First-principles data

Formula; Symmetry; Functional; Result; measured
C₁₄H₁₆O₃S; P1̄, #2; r²SCAN+rVV10; "distance between the nearest hydrogen and oxygen atoms 1.01 angstrom; distance between the nearest carbon and hydrogen atoms 1.08 angstrom; distance between the nearest carbon and oxygen atoms 1.23 angstrom; smallest carbon–carbon separation d_min 1.36 angstrom; distance between the nearest carbon and sulfur atoms 1.74 angstrom"; -
GaAs; P4₂/mnm, #136; r²SCAN+rVV10; effective mass of electrons 0.23 m_e; GaAs (phase not stated): electron mass = 0.067 m_e (zone centre)